[r²SCAN+rVV10 with HSE06 band edges] BaTe2 (No. 140), tellurium monovacancy, growth conditions most conducive to defect formation: E_f(q = 0, E_F = E_VBM) = 0.91 eV, E_f(q = -1, E_F = E_VBM) = 1.99 eV
[r²SCAN with HSE06 band edges] TlAlGeS3 (No. 11), germanium monovacancy, growth conditions most conducive to defect formation: E_f(q = 0, E_F = E_VBM) = 0.78 eV, E_f(q = -1, E_F = E_VBM) = 0.80 eV, E_f(q = -2, E_F = E_VBM) = 0.85 eV
[r²SCAN with HSE06 band edges] Mg3SeS2 (Immm), N on S's site, in the growth that favours it most (remark: further charges may be stable): E_f(q = +1, E_F = E_VBM) = 2.38 eV, E_f(q = 0, E_F = E_VBM) = 2.36 eV, E_f(q = -1, E_F = E_VBM) = 2.76 eV
[r²SCAN+rVV10 with HSE06 band edges] BaMgBiF (P4/nmm), Mg vacancy, in the growth that favours it most (remark: further charges may be stable): E_f(q = +2, E_F = E_VBM) = 1.69 eV, E_f(q = -2, E_F = E_VBM) = 2.53 eV